Calculated properties

According to SG4, a thallium substitutional on indium (TlIn) in Bi1 In1 Sn1 (space group F-43m) (site fraction 1/8) has a N(E) within ~0.4 eV of E_F of 0.406 states/eV per atom.
At the DFT (PBEsol) level, a nickel substitutional on cobalt (NiCo) (site 3 of 4) in ordered CoGe0.375Si0.625 (space group R3) (site fraction 1/16) shows a calculated E_LUMO − E_HOMO of 0.000 eV.
According to SevenNet-0+D3(BJ) (machine-learned potential), a cadmium substitutional on gallium (CdGa) in chalcopyrite AgGaSe2 (site fraction 1/10) has a substitutional energy of 0.6 eV.
According to r2SCAN meta-GGA, Hf1 Nb1 Ta1 (space group P4/nmm) has a calculated band-gap energy of 0.0 eV.
At the DFT (PBEsol) level, Mo8 Ta1 Ti3 (space group Immm) shows a B_0 of 222 GPa.
At the rev-vdW-DF2 level, the (010) facet of Al2 Cu1 I1 Se3 (space group Cm) (9.7 Å thick) shows an EA of 4.2 eV.
According to r2SCAN meta-GGA, Ge2 Ni3 Pd3 Si1 (space group P-62m) has a calculated band-gap energy of 0.0 eV.
At the r2SCAN meta-GGA level, Ge1 Si9 Sn4 (space group Cm) shows a cell parameter a of 7.038 Å, a cell length b of 4.063 Å and a c lattice constant of 23.70 Å.